{"compound": "V_O–F complex near the a-Al2O3/a-SiO2 interface", "system": "d_int = 5.2 Å (in a-Al2O3, from interface #1)", "method": "HSE06", "remark": "one site in one model; this method missed its lab check", "isotropic HFCC (27Al) of the atom with the largest spin population, charge state 0 [MHz]": 412.6}
{"compound": "an O vacancy near the interface of Al2O3 on In-terminated InP(001)", "system": "5.8 Å into the amorphous Al2O3 from interface 2, the lower cation-terminated (001) face of InP against Al2O3, at a site bonded to 3 Al", "method": "HSE06", "remark": "one site in one model; this method missed its lab check", "isotropic HFCC (27Al) of the atom with the largest spin population, charge state +1 [MHz]": 456.3}